| Crystal | Symmetry | Theory | Remark | Hole effective mass m_h* harmonically averaged over directions [m₀] |
|---|---|---|---|---|
| Na₂CdBr₄ | Cmmm | DFT-r2SCAN | doubtful | 1.959 |